compound  symmetry  method  calculated difference between the lowest direct gap and the fundamental band gap in mBJ [eV]
CsNaCaI3Br  Pnma  mBJ  0.00